Calculated properties

[transition-state theory on RPBE with r2SCAN+rVV10's prefactor] lone Pd adatom on stepped Al(111) at the B step (triangular microfacet) (remark: the same calculation in r2SCAN+rVV10 missed its lab check on barriers; the adatom is metastable, as it's lower once it enters or rearranges the surface): hop frequency per pathway for crossing the descending step at 25 °C = 2500 s⁻¹, hop frequency per pathway for crossing the descending step at 100 °C = 160000 s⁻¹, hop frequency per pathway for crossing the descending step at 250 °C = 1.9e+07 s⁻¹, hop frequency per pathway for crossing the descending step at 400 °C = 2.6e+08 s⁻¹
[r2SCAN+rVV10] bare (0001)-oriented Ru, band of the antisymmetric Ti-Cl stretch of Cl bonded to Ru and Ti (one mode per cell) at the reacting site after the step TiCl4 → TiCl3* + Cl*, 1.0 nm² cell (remark: such values missed their lab check in r2SCAN+rVV10; the product may have lower forms): harmonic frequency = 358 cm-1
[ωB97X-D3(BJ)] gaseous V(NHMe)4⁺, singlet, cation of: tetrakis(methylamido)vanadium: Hirshfeld charge of the vanadium atom = 0.55 e, least positive Hirshfeld charge on one methylamido ligand = 0.09 e, most positive Hirshfeld charge on one methylamido ligand = 0.14 e
[HSE06 ΔSCF on r2SCAN+rVV10 geometries] bare, unpassivated (001) surface of the monoclinic polymorph of HfO2, C atom (bonded to O and Mo; one of 5 alike) of intact adsorbed Mo(CO)6, coverage 0.95 per nm² (remark: not checked against measurements; the surface is metastable, as it has a lower form; a bond of the surface opens): core-electron binding-energy shift of C 1s relative to C bonded to O and Mo in molybdenum hexacarbonyl vapour = -1.36 eV
[DD-RSH-CAM] Mg3CdTe4 (space group P-43m), Ge on Te's site, an ordered alloy: luminescence band width at 300 K for capture of a hole by the defect with charge -1 = 0.40 eV
[r2SCAN+rVV10] adsorbate-free Rh (111) facet, Cl atom (in Cl2MoO; bonded to Mo, and to Rh of the surface) of reacted MoOCl4 (split into Cl2MoO (on Rh) and 2 × Cl (on Rh)), coverage 1.01 per nm² (remark: other products may be lower): d_Cl-Mo = 2.35 angstrom, distance from adsorbate Cl to the bonded surface Rh atom = 2.44 angstrom, height h above the top non-H atom of the adsorbate-free slab = 2.5 angstrom
[HSE06-D3(BJ)//r2SCAN+rVV10] β-Si3N4(0001) surface with 6.0 NH2 groups and 6.0 NH groups per nm², etch step (*N)2(*NH)SiBr + HCl(g) → (*N)2SiBrCl···*NH2 (HCl adding across the Si-N back bond (to *NH)), 1.50 nm² cell: computed electronic band gap of the thin slab prior to the step, with surface states included = 4.42 eV, vacuum-referenced highest occupied eigenvalue of the slab prior to the step = -5.16 eV, vacuum-referenced lowest unoccupied eigenvalue of the slab prior to the step = -0.74 eV
[GGA-PBEsol] a 3-atom Sb cluster on bare RuO2(110), unreacted with the surface (remark: the same calculation in r2SCAN+rVV10 missed its lab check; the slab's magnetism may be an artefact): energy change on going from the flat-lying to the heaped or upright form = 1.30 eV
[GGA-PBEsol] an α-In2Se3-type monolayer of AlGaTe3 (Te-Al-Te-Ga-Te from the bottom), the polar form is the one with its fourfold metal below, in a form that is polar, but stacked as AbBaC, on the polar form's lattice (remark: not checked against measurements; rough, as the gap is nearly or fully closed; the gap closes away from the polar form, so it's sensitive to the k-mesh; the polar form is unstable): ΔE relative to the polar phase = 3.23 meV per 5-atom cell
[transition-state theory on r2SCAN+rVV10] HfAl2O5 in non-crystalline form, reaction Hf-O + NH3 → Hf-NH2 + H-O of one molecule with one Hf-O bond, at one 1.96 Å bond picked for a low product, with the attacked Hf bonded to 6 O, and the leaving O to 2 Hf at an angle of 139° to the bond (remark: not checked against measurements; a learned potential made the glass; other bonds change too; the search is unsure in glasses with a metal; includes the molecule's move from another atom, where it may react more easily; leaves out any barrier to the bond's final parting; no tunnelling or back reaction): intrinsic rate constant at 400 °C with the molecule in place at the bond (log10 of the value in s⁻¹) = 6.3, intrinsic rate constant at 900 °C with the molecule in place at the bond (log10 of the value in s⁻¹) = 9.2
[DFT-LDA] polar orthorhombic ZrO2 (space group Pca2_1) with 6.25% of the cations replaced by V and 3.12% of the anions replaced by N, stress-free, one quasi-random Zr30V2O62N2 cell, lowest unconstrained path found for polarization reversal in 32 formula units (remark: not checked against measurements): barrier height for polarization switching = 20.6 meV per formula unit
[r2SCAN+rVV10//rev-vdW-DF2] surface-bound CH3CH(CH3)CH3 on aluminum-terminated Ni2Al3(10-11) (remark: the same calculation in rev-vdW-DF2 missed its lab check on binding energies): harmonic Gibbs free energy of adsorption at 10 Pa and 200 °C = 0.69 eV, harmonic Gibbs free energy of adsorption at 10 Pa and 300 °C = 0.90 eV, harmonic Gibbs free energy of adsorption at 10 Pa and 400 °C = 1.12 eV
[ωB97M-V/C-PCM//B3LYP-D4] the aqueous cleavage of the Si-Si bond of Si(OH)3-SiF3 (a cluster model of silicon) by HF2⁻, 3 further explicit waters, etchant at 1 mol/L, associative path (remark: this method missed its lab check): ΔG of the reactant complex vs. separated reactants (25 °C) = 0.8 kJ/mol, free energy of the Si–F bond-forming transition state TS1 relative to the isolated reactants at 25 °C = 22.9 kJ/mol, ΔG of the first intermediate (adduct) vs. separated reactants at 25 °C = -5.4 kJ/mol, relative Gibbs energy of TS2 (Si-Si cleavage, 25 °C, separated reactants = 0) = 9.1 kJ/mol, ΔG of the second intermediate vs. separated reactants (bond broken, new group bound to the center, 25 °C) = -24.4 kJ/mol, G(TS3) − G(separated reactants) at 25 °C for forming the Si–O bond with 2 H transfers = -12.3 kJ/mol
[r2SCAN+rVV10] WCl5 adsorbed on Si(110)-(1×1)-H with monolayer H termination of the top Si atoms, coverage 0.80 per nm², intact: Bader net charge on the adsorbed molecule or its fragments = -0.12 e, change in vacuum level on adsorption = 0.49 eV, adsorbate magnetic moment, Hirshfeld spin analysis, magnitude = 1.00 Bohr magnetons
[r²SCAN] amorphous oxide with a metal composition of In:Ga:Zn = 1:4:1, Ga atom (bonded to 4 O; 3.56 Å from the defect) at an O vacancy (charge +2; the missing O was bonded to 3 In and 1 Ga; nearest metals In at 2.4 Å, In at 2.5 Å, In at 2.5 Å, Ga at 2.5 Å and Ga at 3.2 Å) (remark: such values missed their lab check; a learned potential made the glass; includes a lasting rearrangement of the glass; the sign means little, as η is near 1): C_Q(⁷¹Ga) = -18.0 MHz, asymmetry parameter η of the electric field gradient tensor = 0.98
[ωB97M-V/SMD//B3LYP-D4] Si–Si bond rupture in aqueous medium with HF as the etching species (silicon represented by the cluster SiH(SiH3)2–SiH3), 2 further explicit waters, etchant at 1 mol/L, direct path with no adduct (remark: this method missed its lab check): contribution of the gas-phase electronic energy to Δ‡G at T = 25 °C = 121.4 kJ/mol, implicit-solvent correction to the activation free energy at 25 °C = -39.1 kJ/mol, ΔZPE term of the free-energy barrier ΔG‡ at 25 °C = 1.9 kJ/mol, thermal correction to ΔH‡ at 25 °C (ZPE not included) = -1.0 kJ/mol, contribution of the entropy of activation to ΔG‡ at 25 °C (−TΔS‡) = 51.5 kJ/mol
[r²SCAN] hexagonal La2O3 (space group P-3m1, No. 164), substitutional hafnium on the lanthanum site paired with a native oxygen interstitial, charge -1, C3 but nearly C3v symmetry, local vibrational mode: the 2nd highest of 4, mostly of atoms other than the defect's O (remark: its lab check passed, but had no case like this; the structure may be metastable in r2SCAN): harmonic vibrational frequency = 630 cm-1, harmonic vibrational frequency with ¹⁸O substituted for ¹⁶O at the defect O atom = 629 cm-1
[rev-vdW-DF2//r2SCAN+rVV10] fluorinated anatase TiO2(101) with 5.2 terminal and 5.2 bridge-bonded F/nm², after 2:1 F-for-O substitution at 5.2 O/nm², reaction O(surface) + F2(g) → 2 F(surface) + 1/2 O2(g), 1.16 nm² cell (remark: not checked against measurements; a rebuilt layer, which a real surface needn't reach): mean differential reaction energy over the range from zero to this coverage = -3.79 eV
[rev-vdW-DF2] bare Ti(0001), ordered monolayer of the carboxylic acid C9H18O2 (R-COOH → RCOO* + ½ H2, R = octyl), 5.39 molecules per nm², 2 per cell (remark: this kind of calculation missed its lab check; r2SCAN+rVV10's magnetism here may be an artefact; such tilts were far too large; a carboxylate has bent over, and binds through its carbon too; without spin, though the layer may be magnetic): average chain tilt angle with respect to the surface normal = 29 degrees
[HSE] interstitial Mo inside the layer in free-standing monolayer 2H-WS2 (remark: the same atoms are lower as another defect; such values missed their lab check): donor level (+/0) above Ev = 0.24 eV, donor level (+/0) below Ec = 2.12 eV, defect level ε(+1/0) with respect to the vacuum level = -5.88 eV
[RPBE on r2SCAN+rVV10 geometries] short-circuited Ru(0001)/Pca2_1-Hf0.5Zr0.5O2(111)/Ru(0001) heterostructure, 6 cation planes thick, ordered alloy, hcp Ru strained to fit the film, abrupt single-domain model, polarization counted from cubic fluorite, with Ta in place of the metal of the electrode's first plane at its top interface, polarized toward the top interface (remark: not checked against measurements; the film became distorted at an interface): out-of-plane electric field Ez inside the film (negative if antiparallel to P) = -3.3 MV/cm
[rev-vdW-DF2] Ta(CH3)3Cl2* → Ta(CH2)(CH3)2Cl2* + H* on the Si-terminated TaSi2(10-12) surface with 3.9 N(CH3)2/nm² preadsorbed, 1.53 nm² cell (remark: the surface itself rearranges; the layer rearranges into a higher form than its reference, and a lower one may exist; getting through the layer probably has a higher barrier): transition-state C–H bond length for the bond being broken = 1.67 angstrom, ν_imag of the transition state (magnitude, slab frozen) = 901 cm-1, net Bader charge of the adsorbate at the transition state = -1.56 e, zero-point vibrational energy correction to the forward reaction barrier = -0.02 eV
[r²SCAN] amorphous Ga-Zn oxide (Ga:Zn = 1:2), O atom (bonded to 4 Zn; 2.70 Å from the defect) at an O vacancy holding one H (charge -1; as H on metal; the missing O was bonded to 1 Ga and 3 Zn; nearest metals Ga at 1.8 Å, Zn at 2.1 Å, Zn at 2.2 Å, Zn at 2.8 Å and Zn at 3.2 Å) (remark: such values missed their lab check; a learned potential made the glass; metals trap two of the electrons, and in HSE06 such forms are almost never as stable as charge +1): C_Q(¹⁷O) = -2.62 MHz, asymmetry parameter η of the electric field gradient tensor = 0.69
[DFT-LDA] a parallel bilayer of MoSi2N4 sliding from AbBcBbA BcCaCcB to AbBcBbA CaAbAaC stacking, at +2% biaxial strain, sites lettered from the bottom, anions in capitals (remark: not checked against measurements): 2D elastic coefficient C11 for an individual layer = 496.3 N/m, 2D elastic coefficient C12 for an individual layer = 132.5 N/m